First-principles data

Ba2Mg17 [R-3m] by DFT-r2SCAN => volume 26.6 Å³ per atom